- orthorhombic Al3GaSb2Bi2 (Fmm2), under uniaxial strain of -3% in the [010] direction: PET-OMat-S (machine-learned potential) (remark: without LO-TO splitting) ω_max(Γ) 311 cm^-1
- rhombohedral CsBaBr3 (R-3c): r²SCAN+rVV10 effective mass of electrons 0.42 m0
- tetragonal HfTiN2O (I4mm): MACE-MPA-0 (machine-learned potential) bulk elastic modulus 130 GPa
- cubic titanium(IV) carbide, under uniaxial strain of +1.5% in the [110] direction: LDA density of states N(E) averaged over approximately EF ± 0.2 eV 0.150 states/eV per atom, E(ε) − E(0) 3.009 meV per atom, axial stress under uniaxial loading (tensile positive) 6.711 GPa
- AcZn2VN4 (I-42m), +2% uniaxial strain along [001]: r²SCAN volume per atom 13 Å^3/atom
- CaAg2GeS4 (I222), +0.75% uniaxial strain along [100]: r²SCAN volume per atom 22 Å^3/atom
- orthorhombic Ir6Zn3ZrAl2 (Immm), biaxial ε∥ = -1.5%, (100) plane: r²SCAN unit cell dimension a 4.371 Å, b-axis length 6.019 Å, cell length c 12.69 Å, D_calc 14.86 g/cm^3, mean distance to the closest neighbouring atom 2.569 Å, d_min(Zr–first shell) 2.685 Å
- Ti3Ga (Pm-3n): GGA-PBEsol enthalpy of formation -0.4 eV per atom
- monoclinic ordered PbSe0.8Te0.2 (C2/m): GGA-PBEsol GH 29.13 GPa, VRH Young's modulus 73.50 GPa, ν_VRH 0.262, longitudinal sound speed in the polycrystalline material 3.283 km/s, transverse acoustic velocity vT in polycrystalline form 1.866 km/s
- PdCuZn (I4mm): r²SCAN-L volume per atom 14 Å^3/atom
- orthorhombic Sn2V2CGe3 (Pmm2): HSE (remark: doubtful: the cell isn't fully relaxed) enthalpy of formation 0.5 eV per atom
- CdHg2Zn2Te5 (R3m): LDA enthalpy of formation -0.2 eV per atom
- trigonal SrMg5As4 (P-3m1): r²SCAN effective mass of electrons 0.40 m0
- LaSr2Ca3 (P4/mmm): GGA-PBEsol density of states N(E) averaged over approximately EF ± 0.2 eV 1.440 states/eV per atom, GH 7.05 GPa, VRH Young's modulus 18.62 GPa, elastic stiffness constant C11 29.50 GPa, elastic stiffness constant C12 5.77 GPa, elastic stiffness constant C13 16.60 GPa
- orthorhombic La2InGa3Al4 (Amm2), under uniaxial strain of +0.8% in the [001] direction: GGA-PBEsol density of states N(E) averaged over approximately EF ± 0.2 eV 0.506 states/eV per atom, E(ε) − E(0) 0.322 meV per atom, axial stress under uniaxial loading (tensile positive) 0.423 GPa
- Al3Ge (Fm-3m): PET-OMat-S (machine-learned potential) enthalpy of formation 0.2 eV per atom